Q: What does SOGGA11 give for Li2CdSnTe4 [I-4, no. 82]?
A: The E_form is -0.60 eV atom⁻¹.

Task: estimate the PET-OMat-S (machine-learned potential) result for ZrNb2N [P4/nmm, no. 129].
Answer: E_form -0.86 eV atom⁻¹

Task: estimate the PBEsol result for Cd3Zn3S5Se [P3m1, no. 156].
Answer: E_form -0.69 eV atom⁻¹

Q: What does OFR2 give for YCu3Ga2 [Cmmm, no. 65]?
A: The E_form is -0.41 eV atom⁻¹.

Task: estimate the r2SCAN+rVV10 result for IrRhAl2 [Fm-3m, no. 225].
Answer: E_form -1.09 eV atom⁻¹

Task: estimate the r2SCAN+D3(BJ) result for Ti2SiO [R3m].
Answer: E_form -1.53 eV atom⁻¹

Q: What does LDA give for Sn2Sc2Te5 [P-3m1, no. 164]?
A: The E_form is -0.77 eV atom⁻¹.

Task: estimate the HSE06 result for HfAuCd2 [F-43m, no. 216].
Answer: E_form -0.16 eV atom⁻¹